Calculated properties

gas-phase dissociation TeMe(SiH3) → Te(SiH3) + CH3 by ωB97M-V//ωB97X-D3(BJ) (remark: not checked against measurements) => bond dissociation energy at 0 K 2.17 eV
gas-phase dissociation WCl5(OiPr) → WCl5 + OiPr by r2SCAN-D4//ωB97X-D3(BJ) (remark: not checked against measurements) => bond dissociation energy at 0 K 3.08 eV
the gas-phase dissociation ZrCl3(NEt2) → ZrCl2(NEt2) + Cl by PBE0-D3(BJ)//ωB97X-D3(BJ) (remark: not checked against measurements) => bond dissociation energy at 0 K 4.99 eV
the gas-phase dissociation AlMe2(OSiH3) → AlMe(OSiH3) + CH3 by CCSD(T)//ωB97X-D3(BJ) (remark: not checked against measurements) => bond dissociation energy at 0 K 3.53 eV
the gas-phase dissociation Pd(allyl)(NH2) → Pd(NH2) + allyl by ωB97M-V//ωB97X-D3(BJ) (remark: not checked against measurements; unsure, as CCSD(T) disagrees) => bond dissociation energy at 0 K 2.50 eV
the gas-phase dissociation C2F5Br → CF3CFBr + F, parent molecule: bromopentafluoroethane by CCSD(T)//ωB97X-D3(BJ) (remark: not checked against measurements) => bond dissociation energy at 0 K 4.94 eV
removal of one bromine atom from an isolated SnCl2Br2 molecule to leave SnCl2Br by PBE0-D3(BJ)//ωB97X-D3(BJ) (remark: not checked against measurements) => bond dissociation energy at 0 K 2.95 eV
gas-phase dissociation Mo(MeCp)(CO)2 → Mo(CO)2 + MeCp by PBE0-D3(BJ)//ωB97X-D3(BJ) (remark: not checked against measurements; a ground state's spin is unsure) => bond dissociation energy at 0 K 4.28 eV
gas-phase dissociation tBuF → CH3CFCH3 + CH3, parent molecule: tert-butyl fluoride by B2GP-PLYP-D3(BJ)//ωB97X-D3(BJ) (remark: not checked against measurements) => bond dissociation energy at 0 K 3.70 eV
the gas-phase dissociation TMCTS → C3H13O4Si4 (SMILES C[SiH]1O[SiH]O[SiH](C)O[SiH](C)O1) + CH3, parent molecule: 2,4,6,8-tetramethylcyclotetrasiloxane by r2SCAN-D4//ωB97X-D3(BJ) (remark: not checked against measurements) => bond dissociation energy at 0 K 3.74 eV
the gas-phase dissociation MoBr(CO) → Mo(CO) + Br by ωB97M-V//ωB97X-D3(BJ) (remark: not checked against measurements) => bond dissociation energy at 0 K 4.23 eV
gas-phase dissociation 2-C5F8 → C2F5 + CF3CC, parent molecule: octafluoro-2-pentyne by ωB97M-V//ωB97X-D3(BJ) (remark: not checked against measurements) => bond dissociation energy at 0 K 5.37 eV